Compound  Space group  Theory  Worst-axis resistivity scaling figure of merit ρ_0 × λ [×10⁻¹⁶ Ω m²]
La2PtGe2  #12  DFT-r2SCAN  102